compound & symmetry & system & method & remark & axial ⁶³Cu hyperfine coupling b (A∥ = a + 2b) [MHz] \\
\hline
wurtzite ZnO & P63mc & Cu on Zn's site next to Li on Zn's site, charge -1, spin 1/2, about Cs symmetry, nucleus: Cu with 4 O at 1.86 to 2.02 Å, part of the defect and with the most spin & hybrid DFT (HSE06) & transition-metal guests' couplings missed their lab check; the orbital term is left out, and may be large & 298 \\